Computed values

With r²SCAN, we obtain for SrMg4ZnIn2 (space group R-3m) a mean atoms-in-molecules (AIM) charge on Sr of 1.25 e, a mean atoms-in-molecules (AIM) charge on Mg of 1.29 e, a mean atoms-in-molecules (AIM) charge on Zn of -1.65 e and a mean atoms-in-molecules (AIM) charge on In of -2.37 e.
Calculations on orthorhombic SrLaAgAu (space group Amm2) with r²SCAN yield a mean atoms-in-molecules (AIM) charge on Sr of 1.32 e, a mean atoms-in-molecules (AIM) charge on La of 1.40 e, a mean atoms-in-molecules (AIM) charge on Ag of -1.17 e and a mean atoms-in-molecules (AIM) charge on Au of -1.54 e.